According to AM05, AlPd2V [Fm-3m] (remark: not the ground state) has a lowest optical phonon frequency at Γ (imaginary shown as negative) of 107.2 1/cm.